Na2 O7 Sr1 V2 (R32, No. 155) by r2SCAN → mean Bader charge (Na) 0.90 e, mean Bader charge (Sr) 1.69 e, mean Bader charge (V) 2.25 e, mean Bader charge (O) -1.14 e
Ba1 S16 Ti10 (P-1, No. 2) by r2SCAN → mean Bader charge (Ba) 1.61 e, mean Bader charge (Ti) 1.70 e, mean Bader charge (S) -1.16 e
Cu1 Ir4 Si3 Y2 (P-4m2, No. 115) by r2SCAN → mean Bader charge (Y) 1.85 e, mean Bader charge (Ir) -1.78 e, mean Bader charge (Cu) 0.08 e, mean Bader charge (Si) 1.12 e
Cu1 Pd3 Sr3 (C2/m, No. 12) by r2SCAN → mean Bader charge (Sr) 1.31 e, mean Bader charge (Pd) -1.20 e, mean Bader charge (Cu) -0.32 e
Ac1 F11 Np2 (Ibam, No. 72) by r²SCAN+U → mean Bader charge (Ac) 2.55 e, mean Bader charge (Np) 2.87 e, mean Bader charge (F) -0.75 e
Cr1 Fe1 Pd4 (P4/mmm, No. 123) by r2SCAN → mean Bader charge (Cr) 0.87 e, mean Bader charge (Fe) 0.68 e, mean Bader charge (Pd) -0.39 e
Cu4 O5 Pt1 (P2/m, No. 10) by r²SCAN+U → mean Bader charge (Cu) 1.11 e, mean Bader charge (Pt) 0.88 e, mean Bader charge (O) -1.06 e
La1 Mg4 Ru1 (Pmma, No. 51) by r2SCAN → mean Bader charge (La) 0.95 e, mean Bader charge (Mg) 0.88 e, mean Bader charge (Ru) -4.29 e
Ba1 I4 Sn1 (C2/m, No. 12) by r²SCAN+rVV10 → mean Bader charge (Ba) 1.49 e, mean Bader charge (Sn) 0.98 e, mean Bader charge (I) -0.62 e
PbAcCu2F8 (I-4) by r²SCAN+U → mean Bader charge (Pb) 1.64 e, mean Bader charge (Cu) 1.12 e, mean Bader charge (Ac) 2.50 e, mean Bader charge (F) -0.80 e
Ba1 F1 P1 Rh1 (P4/nmm, No. 129) by r2SCAN → mean Bader charge (Ba) 1.54 e, mean Bader charge (Rh) -0.19 e, mean Bader charge (P) -0.50 e, mean Bader charge (F) -0.85 e
Ba2LaBiO6 (Fm-3m) by r2SCAN → mean Bader charge (Ba) 1.61 e, mean Bader charge (La) 2.10 e, mean Bader charge (Bi) 2.60 e, mean Bader charge (O) -1.32 e
Cu1 Mg2 Zn2 (Cmc2_1, No. 36) by r2SCAN → mean Bader charge (Mg) 1.54 e, mean Bader charge (Cu) -1.27 e, mean Bader charge (Zn) -0.90 e
Sb2 Ti8 V1 (Immm, No. 71) by r2SCAN → mean Bader charge (Ti) 0.58 e, mean Bader charge (V) -0.91 e, mean Bader charge (Sb) -1.87 e
Ag1 Ca2 In5 Pd2 (P4/mbm, No. 127) by r2SCAN → mean Bader charge (Ca) 1.38 e, mean Bader charge (Pd) -1.02 e, mean Bader charge (Ag) -0.30 e, mean Bader charge (In) -0.09 e
Pt3 Sb2 (Ibam, No. 72) by r2SCAN → mean Bader charge (Pt) -0.57 e, mean Bader charge (Sb) 0.85 e
Y2Ag (Cmcm) by r2SCAN → mean Bader charge (Ag) -1.83 e
H6 K1 Rb5 (C2/m, No. 12) by r²SCAN+rVV10 → mean Bader charge (Rb) 0.77 e, mean Bader charge (K) 0.79 e, mean Bader charge (H) -0.77 e
Ti2CrGa (P4/mmm) by r2SCAN → mean Bader charge (Ti) 1.04 e, mean Bader charge (Cr) -0.91 e, mean Bader charge (Ga) -1.16 e
Al2 B2 Co1 Fe2 (Cmmm, No. 65) by r2SCAN → mean Bader charge (Fe) 0.06 e, mean Bader charge (Co) -2.39 e, mean Bader charge (Al) 1.93 e, mean Bader charge (B) -0.79 e
Ag1 Cu1 F3 (P-1, No. 2) by r2SCAN → mean Bader charge (Ag) 0.81 e, mean Bader charge (Cu) 1.40 e, mean Bader charge (F) -0.74 e
Ca1 Rb6 Te4 (P6_3mc, No. 186) by r²SCAN+rVV10 → mean Bader charge (Rb) 0.77 e, mean Bader charge (Ca) 1.42 e, mean Bader charge (Te) -1.51 e
KSrCrCl6 (P-31c) by r²SCAN+U+rVV10 → mean Bader charge (K) 0.87 e, mean Bader charge (Sr) 1.64 e, mean Bader charge (Cr) 1.68 e, mean Bader charge (Cl) -0.70 e
Ga1 Mn2 Zn6 (Fmmm, No. 69) by r2SCAN → mean Bader charge (Mn) 0.40 e, mean Bader charge (Zn) -0.10 e, mean Bader charge (Ga) -0.21 e
francisite (BiCu3O2(SeO3)2Cl) by r²SCAN+U+rVV10 → mean Bader charge (Bi) 2.09 e, mean Bader charge (Cu) 1.23 e, mean Bader charge (Se) 2.08 e, mean Bader charge (Cl) -0.77 e, mean Bader charge (O) -1.15 e
Bi1 Cs2 La1 S4 (P2/m, No. 10) by r²SCAN+rVV10 → mean Bader charge (Cs) 0.79 e, mean Bader charge (La) 1.92 e, mean Bader charge (Bi) 1.38 e, mean Bader charge (S) -1.22 e
Sn1 V8 (I4/mmm, No. 139) by r2SCAN → mean Bader charge (V) 0.12 e, mean Bader charge (Sn) -0.96 e
Al4 Au2 Si1 Y1 (P4/nmm, No. 129) by r2SCAN → mean Bader charge (Y) 1.75 e, mean Bader charge (Au) -3.46 e, mean Bader charge (Al) 1.81 e, mean Bader charge (Si) -2.08 e
Cs3RbAu2Bi2 (Pm) by r²SCAN+rVV10 → mean Bader charge (Cs) 0.70 e, mean Bader charge (Rb) 0.73 e, mean Bader charge (Au) -0.71 e, mean Bader charge (Bi) -0.71 e
Ag1 Ga2 Se4 (P-42m, No. 111) by r²SCAN+rVV10 → mean Bader charge (Ag) 0.34 e, mean Bader charge (Ga) 1.07 e, mean Bader charge (Se) -0.62 e
Al1 Ta4 Te8 (F-43m, No. 216) by r²SCAN+rVV10 → mean Bader charge (Al) 1.94 e, mean Bader charge (Ta) 1.20 e, mean Bader charge (Te) -0.84 e
Ba2 Sn3 Zn5 (Ibam, No. 72) by r2SCAN → mean Bader charge (Ba) 1.23 e, mean Bader charge (Zn) -0.14 e, mean Bader charge (Sn) -0.59 e